1. monoclinic Cs2BaCd2Se4(010) surface (C2/m), 8.9-Å-thick slab: HLE16 ionization potential 4.85 eV